Calculated properties

a-InGaZnO<sub>4</sub> (low density, 5.53 g/cc), Zn atom (neighbours O at 2.01, 2.02, 2.03 and 2.47 Å; H at 1.71 Å; nearest metal Zn at 2.81 Å; 1.71 Å from the defect) at interstitial H (charge -1; as H on metal; nearest metals Zn at 1.7 Å, In at 1.9 Å, Zn at 2.9 Å, In at 2.9 Å and In at 3.4 Å); LAK on r²SCAN geometries (remark: such values missed their lab check; a learned potential made the glass; usually not the lowest form at this charge); ⁶⁷Zn quadrupole coupling C_Q (eQV_zz/h) -18.9 MHz; EFG asymmetry parameter η 0.65